First-principles data

Crystal & Symmetry & System & Functional & Unit-cell edge length a [angstrom] & Unit cell dimension b [angstrom] & Unit cell dimension c [angstrom] & Calculated density [g cm⁻³] & Average distance from each atom to its closest neighbor [angstrom] & Shortest bond length from Pt to its first coordination sphere [angstrom] \\
\hline
Fe$_2$PtNi$_9$ & Cmmm & uniaxial [100] strain of +1.6% & DFT-PBEsol & 5.084 & 15.01 & 3.472 & 10.47 & 2.452 & 2.540 \\